Simulation summary

With optB88-vdW, we obtain for the (100) surface of Sr4CaS5 in I4/mmm (8.4 Å film) an EA of 2.34 eV.
Calculations on phosphorus incorporated on the sulfur sublattice in AgBiSBr₂ in Cmcm (1 out of 6) with PET-OMAD-S (machine-learned potential) (remark: doubtful: it includes the strain energy of another functional's geometry) yield a ΔE_sub of 1.22 eV.
With DFT (PBEsol), we obtain for Ca₂CuFeO₃Se in P4/nmm an electronic density of states near the Fermi level (within about 0.4 eV) of 0.372 states/eV per atom, a DOS spin polarization near EF of -60.65 %, a G_Hill of 45.89 GPa, a Young's modulus (Voigt–Reuss–Hill average) of 118.5 GPa, a single-crystal elastic constant C11 of 152.1 GPa and a single-crystal elastic constant C12 of 83.10 GPa.
Calculations on a neutral Se-on-S antisite (site 1 of 2) in Cd5S2SeTe2 in Cm (30-atom cell, from the pure elements) with DFT (LDA) (remark: doubtful: it includes the strain energy of another functional's geometry) yield a formation energy E_f of 0.09 eV.
With DFT (LDA), we obtain for Ti₃V₂CN₄ in I4mm an electronic density of states near the Fermi level (within about 0.4 eV) of 0.507 states/eV per atom.
With vdW-DF2, we obtain for palladium incorporated on the indium sublattice in thortveitite-type indium pyrosilicate (1 out of 6) (remark: doubtful: it includes the strain energy of another functional's geometry) a ΔE_sub of 3.84 eV.
Calculations on a (010)-oriented surface of O′3-type Na₃SbCo₂O₆ (slab thickness = 13.6 Å) with DFT (PBEsol) yield a work function of 3.23 eV.
With DFT (r2SCAN), we obtain for a neutral missing aluminum atom (8-fold site) in Ru₂NiAl₂ in I4mm (25 atoms per supercell) an electronic density of states near the Fermi level (within about 0.4 eV) of 1.035 states/eV per atom.
With r2SCAN+rVV10, we obtain for an ultrathin sheet of PbMnBr₄ in P2/m (N = 2 layers) an IP of 6.74 eV.
With DFT (r2SCAN), we obtain for copper incorporated on the iron sublattice in Mn₃FeB₄ in Pm (1 out of 4) (remark: doubtful) a ΔE_sub of 1.64 eV.
With DFT (r2SCAN), we obtain for a (101̄0)-oriented surface of NiPo (nickel polonide) in P6₃/mmc (slab thickness = 3.6 Å) a work function of 4.11 eV.
With DFT (r2SCAN), we obtain for a (100)-oriented surface of Nb₇Mo in I4/mmm (slab thickness = 9.2 Å) a specific surface energy of 2.29 J m⁻².
With hybrid DFT (HSE06), we obtain for a (100)-oriented surface of K₂Sn₃Te₅ in C2/m (slab thickness = 13.6 Å) an IP of 4.04 eV.
With HSE03, we obtain for As substituting for S (site 3 of 3) in TaMo3S6Se2 in P-6m2 (1 in 18) an electronic density of states near the Fermi level (within about 0.4 eV) of 0.257 states/eV per atom.
With hybrid DFT (HSE06), we obtain for lead incorporated on the molybdenum sublattice (next to 2 Cu, 8 Mo and 4 Ru) in Mo₂RuCu in P4mm (1 out of 16) (remark: doubtful: it includes the strain energy of another functional's geometry) a ΔE_sub of 1.47 eV.
With HISS, we obtain for the (110) surface of LiScIrSb in F-43m (6.8 Å film) (remark: doubtful: it includes the strain energy of another functional's geometry) a specific surface energy of 1.20 J m⁻².
Calculations on Sb substituting for Se (site 3 of 4) in Li2ZnGeSe4 in Pc (1 in 16) with r2SCAN+rVV10 yield a ΔE_sub of 2.41 eV.
Calculations on InSbTe4 in C2/m with mBEEF (remark: doubtful: it includes the strain energy of another functional's geometry) yield a formation energy from the elements of -0.10 eV/atom.
With DFT (PBEsol), we obtain for the (010) surface of ScPt2Si in Cmcm (9.8 Å film) a work function of 3.69 eV.
With r2SCAN+D3(BJ), we obtain for silicon incorporated on the phosphorus sublattice in Ag₃PSe₄ in Pmn2₁ (1 out of 4) a calculated largest gap near EF of 0.965 eV and a calculated occupied-unoccupied gap of 0.000 eV.
With r2SCAN+SOC, we obtain for a neutral Cs vacancy (4-fold site) in Cs2S in Pnma (48-atom cell, Cs-rich) (remark: doubtful: it includes the strain energy of another functional's geometry) a formation energy E_f of 2.62 eV.
Calculations on neutral interstitial scandium in ScTi₂Al₄ in I4/mmm (28 atoms per supercell) with r2SCAN+D3(BJ)-ATM yield an electronic density of states near the Fermi level (within about 0.4 eV) of 0.728 states/eV per atom.
With DFT (r2SCAN), we obtain for BaLa₂Co in P3̄m1 a unit-cell parameter a of 4.140 angstrom, a unit cell dimension c of 9.964 angstrom, a mass density of 5.323 g/cm^3, an average nearest-neighbor distance ⟨dNN⟩ of 3.122 angstrom and a minimum distance between any two atoms of 2.782 angstrom.
With DFT (PBEsol), we obtain for a (100)-oriented surface of LaPt₂Zn₂ in I4/mmm (slab thickness = 8.0 Å) a calculated E_gap of 0.00 eV.
Calculations on a neutral missing titanium atom in TiCoPtAl in R3m (32 atoms per supercell) with r2SCAN+rVV10 (remark: doubtful: the moment doesn't fit the electron count, so bands are partly filled on this k-mesh) yield a total spin moment per cell of 0.963 μB and a max. atomic spin moment ms of 1.732 μB.
With RS-DDH, we obtain for cubic SrTiO3 in Pm-3m a calculated largest gap near EF of 3.497 eV and a calculated occupied-unoccupied gap of 3.497 eV. Experiment gives it a band gap of 3.2 eV (298 K).
Calculations on a (112̄0)-oriented surface of CaAlSiH in P3m1 (slab thickness = 8.2 Å) with TASK yield an IP of 4.23 eV.
With DFT (LDA), we obtain for Ba₂CuO₂IBr in I4mm a mean atomic volume of 21.9 Å^3/atom.
Calculations on a neutral Zn vacancy (site 4 of 4) in SrCa3Zn8 in P3m1 (36-atom cell) with DFT (PBEsol) yield an electronic density of states near the Fermi level (within about 0.4 eV) of 0.490 states/eV per atom.
With DFT (r2SCAN), we obtain for cadmium incorporated on the indium sublattice in Ti₃Ir₄In in P4/mmm (1 out of 4) a ΔE_sub of 0.50 eV.
Calculations on the (010) surface of GdNbO4 in P2/c (10.9 Å film) with DFT (PBEsol) yield an EA of 4.40 eV.
Calculations on a (110)-oriented surface of WIr₂Ga in P4/mmm (slab thickness = 10.0 Å) with HSEsol+SOC yield a calculated E_gap of 0.00 eV.